First-principles data

With ωB97X-D3(BJ), we obtain for the transition state of the gas-phase oxidative addition Ir(Me-amd)(CO)2 + Si2H6 → Ir(Me-amd)(SiH3)2(CO)2 (singlet path; Me-amd: N,N'-dimethylacetamidinate) an imaginary frequency ν‡ (absolute value) of 206 cm^-1 and a total Hirshfeld charge of the reactant 1 fragment of 0.16 e.

With ωB97X-D3(BJ), we obtain for the TS of the protolysis NbCl5(g) + CH3C(O)OH(g) → Nb(CH3C(O)O)Cl4(g) + HCl(g) (on the singlet potential energy surface) an imaginary frequency ν‡ (absolute value) of 111 cm^-1 and a total Hirshfeld charge of the reactant 1 fragment of 0.02 e.

With ωB97X-D3(BJ), we obtain for the transition state of the gas-phase protolysis InCl3 + CH3C(O)OH → In(CH3C(O)O)Cl2 + HCl (singlet path) an imaginary frequency ν‡ (absolute value) of 142 cm^-1 and a total Hirshfeld charge of the reactant 1 fragment of 0.10 e.

With ωB97X-V, we obtain for the transition state of the gas-phase reaction MoO2(acac)2 + SiH(NH2)3 → MoH(O)2(acac) + Si(NH2)3(OC(CH3)(CHC(O)(CH3))) (singlet path; second reactant: a molecular model of a hydride on nitride; surface modeled: silicon nitride; acac: acetylacetonate) an imaginary frequency ν‡ (absolute value) of 148 cm^-1, a r(Mo–Si) for the extra bond linking the two reactants of 3.12 angstrom, a Mayer bond order of the additional Mo–Si bond between the two reactants of 0.21 and a total Hirshfeld charge of the reactant 1 fragment of -0.08 e.

Calculations on the transition state of the gas-phase protolysis SiH2(N(CH3)2)(OCH3) + CH3OH → SiH(N(CH3)2)(OCH3)2 + H2 (on the singlet potential energy surface) with ωB97X-D3(BJ) yield an imaginary frequency ν‡ (absolute value) of 1161 cm^-1, a r(Si–H) for the extra bond linking the two reactants of 1.89 angstrom, a Mayer bond order of the additional Si–H bond between the two reactants of 0.15 and a total Hirshfeld charge of the reactant 1 fragment of -0.10 e.

With ωB97X-D3(BJ), we obtain for the transition state of the gas-phase protolysis Pt(CH3)2(CO)2 + CH3CH2OH → Pt(CH3CH2O)(CH3)(CO)2 + CH4 (singlet path) an imaginary frequency ν‡ (absolute value) of 1445 cm^-1 and a total Hirshfeld charge of the reactant 1 fragment of 0.20 e.

With ωB97X-D3(BJ), we obtain for the transition state of the gas-phase ligand exchange MoO2I2 + TiCl4 → MoO2ClI + TiCl3I (singlet path, step 2 of 2) an imaginary frequency ν‡ (absolute value) of 60 cm^-1 and a total Hirshfeld charge of the reactant 1 fragment of 0.11 e.

Calculations on the activated complex of the gas-phase oxygen transfer Co(CH2CHCH2)(CO)2 + N2O → CoO(CH2CHCH2)(CO)2 + N2 (S = 1 pathway) with ωB97X-D3(BJ) yield an imaginary frequency ν‡ (absolute value) of 681 cm^-1, a total Hirshfeld charge of the reactant 1 fragment of 0.42 e and a summed atomic spin populations Σρ_spin of the reactant 1 fragment of 0.99.

With ωB97X-D3(BJ), we obtain for the transition state of the gas-phase silylation VCl4 + SiHCl3 → V(SiCl3)Cl3 + HCl (doublet path) (remark: spin-contaminated) an imaginary frequency ν‡ (absolute value) of 653 cm^-1, a r(V–H) for the extra bond linking the two reactants of 1.95 angstrom, a Mayer bond order of the additional V–H bond between the two reactants of 0.16, a total Hirshfeld charge of the reactant 1 fragment of -0.06 e and a summed atomic spin populations Σρ_spin of the reactant 1 fragment of 1.29.

With ωB97X-D3(BJ), we obtain for the TS of the protolysis ReCl5(g) + CH3OH(g) → Re(CH3O)Cl4(g) + HCl(g) (S = 1 pathway) an imaginary frequency ν‡ (absolute value) of 830 cm^-1, a total Hirshfeld charge of the reactant 1 fragment of -0.11 e and a summed atomic spin populations Σρ_spin of the reactant 1 fragment of 1.98.

Calculations on the transition state of the gas-phase protolysis HfCl4 + (CH3)2NNH2 → Hf(CH3N(CH3)NH)Cl3 + HCl (singlet path) with ωB97X-D3(BJ) yield an imaginary frequency ν‡ (absolute value) of 75 cm^-1 and a total Hirshfeld charge of the reactant 1 fragment of -0.16 e.

With ωB97X-D3(BJ), we obtain for the TS of the protolysis Nb(CH3)3Cl2(g) + N2H4(g) → Nb(NH2NH)(CH3)2Cl2(g) + CH4(g) (on the singlet potential energy surface) an imaginary frequency ν‡ (absolute value) of 1446 cm^-1, a r(Nb–H) for the extra bond linking the two reactants of 2.07 angstrom, a Mayer bond order of the additional Nb–H bond between the two reactants of 0.16 and a total Hirshfeld charge of the reactant 1 fragment of -0.22 e.